Simulation summary

Compound & System & Method & Remark & (+1/0) defect level below the bottom of the conduction band [eV] & (0/-1) defect level below the bottom of the conduction band [eV] & (+1/0) defect level above the top of the valence band [eV] & (0/-1) defect level above the top of the valence band [eV] \\
\hline
nitrogen substituting for oxygen in amorphous InGaZnO4 & O position, pre-defect bond distances (Å): 1.85 (Ga), 2.05 (Zn), 2.16 (In), 2.55 (In) & DFT (r2SCAN) & a learned potential made the glass; not checked against measurements, and a related check on crystals missed; a single hole may be bound too weakly; one site in one model & 0.80 & 0.52 & 0.46 & 0.74 \\